Calculated properties

Crystal  Symmetry  Case  Functional  Remark  Result
BaSc2Zr  P-6m2  in the unit cell of BaY2Zr  PBE  -  density of states N(E) averaged over approximately EF ± 0.2 eV 1.604 states/eV per atom
HfTaC2  P2/m  ordered P2/m structure  PET-MAD-S 1.6 (machine-learned potential)  -  enthalpy of formation -0.95 eV per atom
Sr2OCl2  Cmmm  -  PBEsol  -  volume per atom 23.3 Å³/atom
K5CuSb2  R-3m  biaxially strained by +1.2% in the (0001) plane  PBEsol  doubtful  mean electronic dielectric constant ε∞ 6.826; mean long-wavelength refractive index 2.613
VSiC2  P63mc  -  PET-OMAD-S (machine-learned potential)  -  volume per atom 10.9 Å³/atom
Au3Cu3Sn2  P-6m2  -  MACE-MPA-0 (machine-learned potential)  -  bulk modulus B0 89 GPa
ordered Cd0.75Hg0.25Te  P-43m  +2% biaxial strain parallel to (001), zero out-of-plane strain  LDA  -  mean nearest-neighbour (NN) spacing 2.820 Å; d_min(Te–first shell) 2.819 Å; longest Te bond length in the first coordination shell 2.832 Å
InGa5P6  Cm  biaxially strained by +3% in the (001) plane  GW (G0W0@PBE)  -  calculated Eg (direct) 1.376 eV
InBNP  P3m1  on the lattice of GaBNP  PBE0  -  calculated band gap 1.97 eV
GeTi3O8  Cmmm  -  PBE  -  enthalpy of formation -2.66 eV per atom
HfTaAlC  P-3m1  uniaxial strain ∥ [0001]: -2.4%  PBEsol  -  density of states N(E) averaged over approximately EF ± 0.2 eV 0.299 states/eV per atom
IrCu3  I4/mmm  -  PET-OMat-S (machine-learned potential)  -  volume per atom 12.6 Å³/atom